First-principles data

Compound  Symmetry  Theory  Remark  Result
Mn₄Si₃  #14  r²SCAN  -  formation energy per atom -0.3 eV atom⁻¹
AuBa₃Ra₂Sb₃ (101̄1) surface  #193  r²SCAN  perhaps lowered by a distortion  surface energy σ 0.5 J m⁻²